formula	symmetry	case	method	atomic volume [Å³ per atom]
PbCd2STe2	Imm2	+0.5% biaxial strain in the (001) plane	DFT (PBEsol)	34.3